{"formula": "SnZnMgO4", "sg": "P4_122, no. 91", "case": "gap: G0W0", "xc": "derived from HSE06, and from the Bethe-Salpeter equation (on r2SCAN's bands, from G0W0's gap), with any spin-orbit correction", "excitation energy of the lowest optically active exciton, including any spin-orbit correction [eV]": 4.66}